Calculated properties

transition-state theory on rev-vdW-DF2//r2SCAN+rVV10 gives the reaction Si2Cl6 → Si(SiCl3)Cl2* + Cl* at a full inhibitor layer of (dimethylamino)trimethylsilane (bound by SiMe3(NMe2) → SiC5H14N* + ½ H2; 2.0 per nm²) on clean (110) facet of W (surface cell area 1.48 nm², p = 10 Pa) (remark: not checked against measurements; from a constrained structure, not a true saddle; the inhibitors move aside, over an unknown barrier; the top may be a constrained point on the way into the layer; with estimated vibrations) an Arrhenius activation energy referenced to the adsorbed state at 400 °C of 1.04 eV, a decadic logarithm of the rate coefficient in s⁻¹ for reaction out of the adsorbed state at 400 °C of 4.5 and a lg of the reactive collision probability at the surface at 400 °C of -10.3.

transition-state theory on r2SCAN+rVV10 predicts that the reaction Ru(cymene)(chd) → C16H21Ru* + H* (by C-H scission; Ru(cymene)(chd) = (1,3-cyclohexadiene)(p-cymene)ruthenium) at a full inhibitor layer of butanethiol (bound by BuSH → C4H9S* + ½ H2; 5.7 per nm²), less one molecule per cell, on bare Ru(0001) (1.57 nm² cell, gas at 10 Pa) (remark: not checked against measurements; an unconfirmed saddle; with estimated vibrations) has an Arrhenius activation energy referenced to the adsorbed state at 250 °C of 0.89 eV, a log10(ν / s⁻¹) of the reaction out of the adsorbed state at 250 °C of 12.3, a decadic logarithm of the rate coefficient in s⁻¹ for reaction out of the adsorbed state at 250 °C of 3.7, a log10 of the reverse rate constant in s⁻¹ at 250 °C of 8.6 and a lg of the reactive collision probability at the surface at 250 °C of -8.7.

transition-state theory on HSE06-D3(BJ)//r2SCAN+rVV10 predicts that the reaction O-H* + TiCl4 → O-TiCl3* + HCl on SiOCH model surface of methylated a-SiO$_{2}$ (2.8 Si-CH$_{3}$/nm², 1.4 OH/nm²) (surface cell area 1.45 nm², p = 10 Pa) (remark: r2SCAN+rVV10 missed its lab check on sticking probabilities; one patch of a glass that a learned potential made; the slab may have a lower form) has an Arrhenius activation energy referenced to the adsorbed state at 250 °C of 0.46 eV, a decadic logarithm of the rate coefficient in s⁻¹ for reaction out of the adsorbed state at 250 °C of 8.2, a log10 of the reverse rate constant in s⁻¹ at 250 °C of 5.9 and a lg of the reactive collision probability at the surface at 250 °C of -2.9.

transition-state theory on ωB97M-V//r2SCAN+rVV10 gives the reaction [CH3S]* + HfCp(NMe2)3 → NMe2* + [CH3S]Hf(C5H5)(NMe2)2 (HfCp(NMe2)3 = (cyclopentadienyl)tris(dimethylamido)hafnium) at a full inhibitor layer of methanethiol (bound by MeSH + OH* → CH3S* + H2O; 3.3 per nm²) on non-crystalline HfO$_{2}$ with 6.7 surface OH groups per square nanometer (surface cell area 1.19 nm², p = 10 Pa) (remark: not checked against measurements; from a constrained structure, not a true saddle; one patch of a glass that a learned potential made; the true top may be higher; with estimated vibrations) an Arrhenius activation energy referenced to the adsorbed state at 250 °C of 0.63 eV, a decadic logarithm of the rate coefficient in s⁻¹ for reaction out of the adsorbed state at 250 °C of 2.0, a log10 of the reverse rate constant in s⁻¹ at 250 °C of 6.8 and a lg of the reactive collision probability at the surface at 250 °C of -7.0.

transition-state theory on HSE06-D3(BJ)//r2SCAN+rVV10 predicts that the reaction [C2H5O]* + Mo(CO)6 → [C2H5O]Mo(CO)5* + CO at a full inhibitor layer of ethanol (bound by EtOH + OH* → C2H5O* + H2O; 5.4 per nm²) on amorphous Al2O3 with 7.2 OH per nm² (1.11 nm² cell, gas at 10 Pa) (remark: not checked against measurements; one patch of a glass that a learned potential made; the slab has a lower form; with estimated vibrations) has an Arrhenius activation energy referenced to the adsorbed state at 250 °C of 1.83 eV, a decadic logarithm of the rate coefficient in s⁻¹ for reaction out of the adsorbed state at 250 °C of -5.3, a log10 of the reverse rate constant in s⁻¹ at 250 °C of 12.5 and a lg of the reactive collision probability at the surface at 250 °C of -17.1.

transition-state theory on optB88-vdW//r2SCAN+rVV10 predicts that the reaction O-H* + Ru(dmbd)(CO)3 → O-Ru(CO)3(dmbd·H)* (Ru(dmbd)(CO)3 = tricarbonyl(2,3-dimethylbutadiene)ruthenium) on amorphous MoO3 with 4.1 OH per nm² (a model of molybdenum's native oxide) (1.46 nm² cell, gas at 10 Pa) (remark: r2SCAN+rVV10 missed its lab check on sticking probabilities; a lower path may exist; a structure isn't fully relaxed; an electron probably moves on adsorption; one patch of a glass that a learned potential made; the path was followed in a higher electronic state) has an Arrhenius activation energy referenced to the adsorbed state at 250 °C of 0.75 eV, a decadic logarithm of the rate coefficient in s⁻¹ for reaction out of the adsorbed state at 250 °C of 6.3 and a lg(r$_{f}$ / s⁻¹) per site, reverse reaction excluded, T = 250 °C of 1.8.

transition-state theory on HSE06-D3(BJ)//r2SCAN+rVV10 gives the reaction O-H* + Ru(EtCp)(NC4H4) → O-Ru(EtCp)* + pyrrole (Ru(EtCp)(NC4H4) = (ethylcyclopentadienyl)(pyrrolyl)ruthenium) on non-crystalline Ta$_{2}$O$_{5}$ with 4.7 surface OH groups per square nanometer (surface cell area 1.27 nm², p = 10 Pa) (remark: r2SCAN+rVV10 missed its lab check on sticking probabilities; a lower path may exist; one patch of a glass that a learned potential made; the slab has a lower form) an Arrhenius activation energy referenced to the adsorbed state at 250 °C of 1.43 eV, a decadic logarithm of the rate coefficient in s⁻¹ for reaction out of the adsorbed state at 250 °C of -0.8, a log10 of the reverse rate constant in s⁻¹ at 250 °C of 9.6 and a lg of the reactive collision probability at the surface at 250 °C of -0.9.

transition-state theory on rev-vdW-DF2//r2SCAN+rVV10 predicts that the reaction N-H* + Hf(NO3)4 → N-Hf(NO3)3* + HNO3 at a full inhibitor layer of acetic acid (bound by AcOH + NH2* → C2H3O2* + NH3; 4.3 per nm²), less one molecule per cell, on amorphous Si$_{3}$N$_{4}$, surface groups: 4.3 NH$_{2}$/nm² + 4.3 NH/nm² (surface cell area 1.16 nm², p = 10 Pa) (remark: not checked against measurements; its edge-sharing tetrahedra may be unusually reactive; one patch of a glass that a learned potential made; the slab has a lower form; with estimated vibrations) has an Arrhenius activation energy referenced to the adsorbed state at 250 °C of 1.26 eV, a decadic logarithm of the rate coefficient in s⁻¹ for reaction out of the adsorbed state at 250 °C of 1.0, a log10 of the reverse rate constant in s⁻¹ at 250 °C of 5.4, an Arrhenius activation energy for desorption of the gaseous product at 250 °C of 0.41 eV, a base-10 logarithm of the product desorption rate constant in s⁻¹ at 250 °C of 13.0 and a lg of the reactive collision probability at the surface at 250 °C of -9.4.

transition-state theory on optB88-vdW//r2SCAN+rVV10 gives the reaction MoCp2H2 → MoH2(C5H5)* + C5H5* (MoCp2H2 = bis(cyclopentadienyl)dihydridomolybdenum) on clean TiN (100) facet (surface cell area 1.16 nm², p = 10 Pa) (remark: r2SCAN+rVV10 missed its lab check on sticking probabilities; a higher saddle may lie on the way; crowded by its periodic images; the adsorbed molecule has a nearly broken bond) an Arrhenius activation energy referenced to the adsorbed state at 250 °C of 0.09 eV, a decadic logarithm of the rate coefficient in s⁻¹ for reaction out of the adsorbed state at 250 °C of 12.3 and a lg(r$_{f}$ / s⁻¹) per site, reverse reaction excluded, T = 250 °C of 4.2.

transition-state theory on rev-vdW-DF2//r2SCAN+rVV10 predicts that the reaction HfCp(NMe2)3 → C11H22HfN3* + H* (by C-H scission; HfCp(NMe2)3 = (cyclopentadienyl)tris(dimethylamido)hafnium) at a full inhibitor layer of butyl(dimethylamino)dimethylsilane (bound by SiMe2(nBu)(NMe2) → SiC8H20N* + ½ H2; 1.3 per nm²) on clean (111) facet of Cu (surface cell area 1.48 nm², p = 10 Pa) (remark: not checked against measurements; with estimated vibrations) has an Arrhenius activation energy referenced to the adsorbed state at 250 °C of 1.14 eV, a decadic logarithm of the rate coefficient in s⁻¹ for reaction out of the adsorbed state at 250 °C of 1.8 and a lg of the reactive collision probability at the surface at 250 °C of -10.9.

transition-state theory on optB88-vdW//r2SCAN+rVV10 predicts that the reaction Hf(NMe2)4 → C8H23HfN4* + H* (by C-H scission; Hf(NMe2)4 = tetrakis(dimethylamido)hafnium) at a full inhibitor layer of aniline (bound by aniline → C6H6N* + ½ H2; 4.3 per nm²) on bare NiAl(110) (0.92 nm² cell, gas at 10 Pa) (remark: not checked against measurements; a higher saddle may lie on the way; an unconfirmed saddle; the inhibitors move aside, over an unknown barrier; with estimated vibrations) has an Arrhenius activation energy referenced to the adsorbed state at 250 °C of 3.04 eV, a decadic logarithm of the rate coefficient in s⁻¹ for reaction out of the adsorbed state at 250 °C of -20.6, a log10 of the reverse rate constant in s⁻¹ at 250 °C of -6.5 and a lg of the reactive collision probability at the surface at 250 °C of -31.1.

transition-state theory on r2SCAN+rVV10 gives the reaction O-H* + MoO2Cl2 → O-MoO2Cl* + HCl at a full inhibitor layer of butylphosphonic acid (bound by BuPO3H2 + OH* → PC4H10O3* + H2O; 3.4 per nm²), less one molecule per cell, on amorphous TiO2 with 4.1 OH per nm² (1.46 nm² cell, gas at 10 Pa) (remark: not checked against measurements; a lower path may exist; an unconfirmed saddle; one patch of a glass that a learned potential made; the reference layer relaxed to a lower form; with estimated vibrations) an Arrhenius activation energy referenced to the adsorbed state at 400 °C of 1.31 eV, a log10(ν / s⁻¹) of the reaction out of the adsorbed state at 400 °C of 13.2, a decadic logarithm of the rate coefficient in s⁻¹ for reaction out of the adsorbed state at 400 °C of 3.4 and a lg of the reactive collision probability at the surface at 400 °C of -9.8.

transition-state theory on optB88-vdW//r2SCAN+rVV10 gives the reaction Si-H* + Mo(PhEt)2 → Si-Mo(PhEt)(PhEt·H)* (Mo(PhEt)2 = bis(ethylbenzene)molybdenum) on H-passivated Si(100)-2×1 with each dimer atom bonded to one H (surface cell area 1.18 nm², p = 10 Pa) (remark: r2SCAN+rVV10 missed its lab check on sticking probabilities; a lower path may exist; an electron probably moves on adsorption; crowded by its periodic images; the saddle may be that of another motion) an Arrhenius activation energy referenced to the adsorbed state at 250 °C of 1.35 eV and a decadic logarithm of the rate coefficient in s⁻¹ for reaction out of the adsorbed state at 250 °C of -0.7.

transition-state theory on optB88-vdW//r2SCAN+rVV10 predicts that the reaction O-H* + MoO2Cl2 → O-MoO2Cl* + HCl on hydroxylated monoclinic ZrO2(-111), with 4.5 bridging OH per nm² (1.33 nm² cell, gas at 10 Pa) (remark: r2SCAN+rVV10 missed its lab check on sticking probabilities; a higher saddle may lie on the way; includes a rearrangement of the surface; the saddle covers only part of the step) has an Arrhenius activation energy referenced to the adsorbed state at 250 °C of 0.52 eV and a decadic logarithm of the rate coefficient in s⁻¹ for reaction out of the adsorbed state at 250 °C of 7.3.

transition-state theory on r2SCAN+rVV10 predicts that the reaction [C2H4O]H* + MoO2Cl2 → [C2H4O]MoO2Cl* + HCl at a full inhibitor layer of ethanol (bound by EtOH → C2H5O* + ½ H2; 4.2 per nm²), less one molecule per cell, on bare Pt(111) (1.67 nm² cell, gas at 10 Pa) (remark: not checked against measurements; a higher saddle may lie on the way; a lower path may exist; an unconfirmed saddle; with estimated vibrations) has an Arrhenius activation energy referenced to the adsorbed state at 400 °C of 1.15 eV, a log10(ν / s⁻¹) of the reaction out of the adsorbed state at 400 °C of 13.2, a decadic logarithm of the rate coefficient in s⁻¹ for reaction out of the adsorbed state at 400 °C of 4.6, a log10 of the reverse rate constant in s⁻¹ at 400 °C of 10.1 and a lg of the reactive collision probability at the surface at 400 °C of -4.9.

transition-state theory on optB88-vdW//r2SCAN+rVV10 gives the reaction TiCl4 → TiCl2* + Cl* + Cl* (in which further bonds part too) on clean (110) facet of Mo (surface cell area 1.12 nm², p = 10 Pa) (remark: r2SCAN+rVV10 missed its lab check on sticking probabilities; a higher saddle may lie on the way; an unconfirmed saddle; the adsorbed molecule has a nearly broken bond; the saddle may be that of another motion; with estimated vibrations) an Arrhenius activation energy referenced to the adsorbed state at 250 °C of 0.01 eV, a decadic logarithm of the rate coefficient in s⁻¹ for reaction out of the adsorbed state at 250 °C of 12.2 and a lg(r$_{f}$ / s⁻¹) per site, reverse reaction excluded, T = 250 °C of 4.2.